At the PBEsol+DMFT level, NiAl3 (space group P-1, #2) shows a largest lasting moment of a d shell in the paramagnet of 0.058 μB, a largest instantaneous moment of a d shell of 0.966 μB and a mass enhancement of the quasiparticles of 1.109.
According to PBEsol+DMFT, InPbCrF6 (space group P3, #143) has a largest lasting moment of a d shell in the paramagnet of 2.954 μB and a largest instantaneous moment of a d shell of 3.036 μB.
According to PBEsol+DMFT, C54 TiSi2 ((001) in-plane biaxial strain of -3.6%) has a largest lasting moment of a d shell in the paramagnet of 0.072 μB, a largest instantaneous moment of a d shell of 1.645 μB and a mass enhancement of the quasiparticles of 1.090.
At the PBEsol+DMFT level, MnFe2Co (space group R-3m, #166) shows a largest lasting moment of a d shell in the paramagnet of 3.052 μB and a largest instantaneous moment of a d shell of 3.370 μB.